r2SCAN meta-GGA predicts that PbSn4HgSe6 [P2/m] has a d_min(Pb–first shell) of 3.036 angstrom and a first-shell Pb bond distance (max.) of 3.061 angstrom.
r2SCAN meta-GGA predicts that monoclinic Pb2Ge3C [Cm] has a d_min(Pb–first shell) of 2.319 angstrom and a first-shell Pb bond distance (max.) of 2.405 angstrom.